Task: estimate the r²SCAN+rVV10 with HSE06 band edges result for a Cd substitutional on Sb in stibnite (Sb<sub>2</sub>S<sub>3</sub>) (at the 4c position, 6 × S at ⟨d⟩ = 2.84 Å) (remark: this method missed its lab check).
Answer: highest stable charge state 1 e and q<sub>min</sub> (lowest stable charge state) -1 e

Task: estimate the DD-RSH-CAM result for a Sr substitutional on Al in Al<sub>8</sub>SbAs<sub>7</sub> (space group F-43m) (ordered-alloy host, Wyckoff position 16e, coordinated by 4 As atoms (mean bond length 2.48 Å)) (remark: a further charge may be stable; this method missed its lab check).
Answer: highest stable charge state 0.00 e and q<sub>min</sub> (lowest stable charge state) -1 e

Task: estimate the HSE06 result for interstitial Mn in luzonite Ga3AlAs4 (space group P-43m) (an ordered alloy) (remark: a lower state may be missing; a further charge may be stable; this method missed its lab check).
Answer: highest stable charge state 2 e and q<sub>min</sub> (lowest stable charge state) 0.00 e

Q: What does r²SCAN with HSE06 band edges give for a Ni substitutional on B in Al<sub>7</sub>BN<sub>8</sub> (space group Cm) (ordered phase of the alloy) (remark: a further charge may be stable; this method missed its lab check)?
A: The highest stable charge state is 1 e and the q<sub>min</sub> (lowest stable charge state) is -2 e.

Task: estimate the DD-RSH-CAM result for a Cd substitutional on Ge in α-quartz GeO<sub>2</sub> (space group P3<sub>1</sub>21) (remark: the carriers may be the host's own; a charge may not be stable; a further charge may be stable).
Answer: highest stable charge state 4 e

Task: estimate the r²SCAN+rVV10 with HSE06 band edges result for K at an interstitial site in alpha-Sb<sub>2</sub>Te<sub>3</sub> (remark: a lower state may be missing; this method missed its lab check).
Answer: highest stable charge state 1 e and q<sub>min</sub> (lowest stable charge state) 0.00 e

Task: estimate the r²SCAN+rVV10 with HSE06 band edges result for a Si substitutional on Cd in CdTe (remark: a further charge may be stable).
Answer: highest stable charge state 2 e and q<sub>min</sub> (lowest stable charge state) 0.00 e

Q: What does HSE06 give for interstitial Ti in MgZn3Se4 (space group P-43m) (an ordered alloy) (remark: a lower state may be missing; a charge may not be stable; a further charge may be stable; this method missed its lab check)?
A: The highest stable charge state is 3 e.

Task: estimate the r²SCAN with HSE06 band edges result for a Ce substitutional on Zr in zircon (ZrSiO<sub>4</sub>) (remark: not checked against measurements).
Answer: highest stable charge state 0.00 e and q<sub>min</sub> (lowest stable charge state) -1 e

Task: estimate the r²SCAN with HSE06 band edges result for a Na substitutional on In in InAl<sub>3</sub>P<sub>4</sub> (space group P-43m) (ordered phase of the alloy).
Answer: highest stable charge state 1 e and q<sub>min</sub> (lowest stable charge state) -2 e

Task: estimate the DD-RSH-CAM result for Re on Zn's site in MgZnSe2 (space group P-4m2) (an ordered alloy).
Answer: highest stable charge state 3 e and q<sub>min</sub> (lowest stable charge state) 0.00 e

Q: What does HSE06 give for a Li substitutional on Al in Al<sub>2</sub>SbAs (space group P-4m2) (ordered phase of the alloy) (remark: a further charge may be stable)?
A: The highest stable charge state is 0.00 e and the q<sub>min</sub> (lowest stable charge state) is -2 e.